Calculated properties

r2SCANh predicts that TlBaTiTaO6 (space group R3m) has a calculated min. direct gap of 2.28 eV, a calculated band-gap energy (incl. SOC) of 2.11 eV, a ρ of 8.38 g cm⁻³ and an energy relative to the most stable decomposition products of 67 meV atom⁻¹.